Simulation summary

Formula & Case & Method & Remark & Result \\
\hline
Si-O hydrolysis aided by F⁻ (aqueous, SiO$_2$ modeled as the cluster Si(OSiH$_3$)$_2$F-OSiH$_3$) & 3 extra explicit H2O, [etchant] = 1 M, associative pathway & PBE0-D3(BJ)/SMD//B3LYP-D4 & this method missed its lab check & relative Gibbs energy of intermediate 4 (adduct, 25 °C, separated reactants taken as zero) 44.5 kJ/mol; free energy of the Si–O bond-breaking transition state TS4 relative to the isolated reactants at 25 °C 51.4 kJ/mol \\
the aqueous oxidation of the Ge-Si bond of Ge(SiH3)2(OH)-SiH3 (a cluster model of SiGe) by H2O2 with F⁻ & 3 further explicit waters, etchant at 1 mol/L, its parts already together, multistep oxidation & ωB97M-V/C-PCM//B3LYP-D4 & this method missed its lab check & Gibbs energy of the fourth intermediate relative to the separated reactants (with the bond broken and nothing in its place, 25 °C) 23.7 kJ/mol; Gibbs energy of the fifth transition state relative to the separated reactants (Ge-O forms, O-O breaks and 3 H transfers, 25 °C) 58.2 kJ/mol; Gibbs energy ΔG of the post-reactive complex relative to the reactants at infinite separation (25 °C) -424.8 kJ/mol \\